Calculated properties

Calculations on orthorhombic strontium platinum arsenide (SrPtAs₂) (Cmcm) with r2SCAN meta-GGA yield an ε_1 at 633 nm of -2.1 and an imaginary permittivity ε″ at 633 nm of 11.
Calculations on monoclinic mercury nickel plutonium oxide (HgNiPuO₆) (C2/c) with r2SCAN+U yield a mercury 5d occupation number per atom of 9.7, a mean energy of the filled mercury 5d states measured from the valence band edge of -5.00 eV, a nickel 3d occupation number per atom of 8.0, a mean energy of the filled nickel 3d states measured from the valence band edge of -3.50 eV, a plutonium 6d occupation number per atom of 1.6 and a mean energy of the filled plutonium 6d states measured from the valence band edge of -3.93 eV.
With r2SCAN meta-GGA, we obtain for orthorhombic intermetallic Mg₂CuIn₃ (Cmcm) a C_abs/V of a small sphere in water (400–700 nm) of 8.0 μm²/μm³ and a C_abs/V of a small sphere in water (700–1350 nm) of 1.9 μm²/μm³.
With r2SCAN+U shifted to the HSE06 gap, we obtain for Mg14MnVO16 (Pmmm) a refractive index extrapolated to infinite wavelength of 1.76, an optical permittivity ε_opt of 3.10, a n(589 nm) of 1.78, a zero-frequency electronic birefringence Δn(0) of 0.022, a birefringence at 589 nm of 0.028 and a reciprocal dispersive power of 46.
With r2SCAN meta-GGA, we obtain for orthorhombic magnesium iridium boride (Mg₆Ir₁₁B₆) (Pmmm) a ⟨q_Bader⟩(Mg) of 1.63 e, a ⟨q_Bader⟩(Ir) of -0.96 e and a ⟨q_Bader⟩(B) of 0.12 e.
Calculations on monoclinic lithium cerium neptunium selenide (Li₃CeNp₂Se₆) (C2/m) with r2SCAN meta-GGA yield an energy offset ΔE to the next same-spin valence band of 0.15 eV and a separation of the valence-band edges of the two spin channels of 1.55 eV.
Calculations on orthorhombic AsSe (Pmma) with r2SCAN+rVV10 yield an arsenic 4s occupation number per atom of 1.8, a normalized first moment of the occupied As 4s projected density of states about E_F of -11.20 eV, an arsenic 4p occupation number per atom of 3.0, a selenium 4p occupation number per atom of 4.3 and a normalized first moment of the occupied Se 4p projected density of states about E_F of -3.50 eV.
Calculations on Cu3GeSe2S2 (Fmm2) with r2SCAN meta-GGA yield an intraband plasma frequency of 2.84 eV, a Fermi velocity v_F (rms) of 3.25 ×10⁵ m/s, an interconnect figure of merit ρλ of 21.5 ×10⁻¹⁶ Ω m², a lowest Drude plasma frequency of 2.64 eV, a ħω_p (max) of 3.15 eV and a product of resistivity and electron mean free path along the most favourable axis of 17.2 ×10⁻¹⁶ Ω m².
Calculations on SrZn6Ga4 (P-6m2) with r2SCAN meta-GGA yield an intraband plasma frequency of 5.14 eV, a Fermi velocity v_F (rms) of 8.81 ×10⁵ m/s, an interconnect figure of merit ρλ of 17.4 ×10⁻¹⁶ Ω m², a lowest Drude plasma frequency of 4.93 eV, a ħω_p (max) of 5.56 eV and a product of resistivity and electron mean free path along the most favourable axis of 14.3 ×10⁻¹⁶ Ω m².
With r2SCAN meta-GGA, we obtain for NbVNi (Imma) a zz component of the Nb electric-field-gradient tensor in its principal axis system of 0.62 ×10²¹ V/m², a η_Q(Nb) of 0.13, a size of the Nb NMR quadrupolar coupling C_Q of 4.82 MHz, a Nb NQR frequency ν_NQR (highest line) of 0.802 MHz, a zz component of the V electric-field-gradient tensor in its principal axis system of 1.88 ×10²¹ V/m² and a η_Q(V) of 0.68.
With r2SCAN+rVV10, we obtain for cubic lanthanum yttrium oxide (La₃YO) (Pm3̄m) a wavelength of the dip in reflectivity of 430 nm and a reflectivity at the bottom of the spectral dip of 61 %.
With r2SCAN shifted to the HSE06 gap+SOC, we obtain for trigonal barium lead tantalum oxide (Ba₃PbTa₂O₉) (P3̄m1) a refractive index extrapolated to infinite wavelength of 2.12, an optical permittivity ε_opt of 4.51, a n(589 nm) of 2.19, a zero-frequency electronic birefringence Δn(0) of 0.023, a birefringence at 589 nm of 0.031 and a reciprocal dispersive power of 23.